We ran r2SCAN+D4 on the (010) surface plane of yttrium tritelluride (YTe<sub>3</sub>) [Cmcm, no. 63] and found that its γ<sub>surf</sub> is 0.1 J m⁻².

We ran r2SCAN on WNb<sub>4</sub>Si<sub>3</sub>(213) [I4/mcm, no. 140] and found that its γ<sub>surf</sub> is 2.4 J m⁻².

We ran r2SCAN on Ni<sub>15</sub>TaSi<sub>24</sub>(20-21) [P3m1, no. 156] (no spin) and found that its γ<sub>surf</sub> is 1.6 J m⁻².

When AuCuTe<sub>4</sub>(110) [P2/c, no. 13] is calculated with r2SCAN+rVV10, the γ<sub>surf</sub> is 0.5 J m⁻².